DFT results

Within OFR2, RuNa₂Cl₆ (R-3) is found to have a largest on-site spin moment of 1.426 μB.
V3S3SeTe2 (Cm) was studied in HSE06+D3(BJ), where its largest on-site spin moment equals 1.231 μB.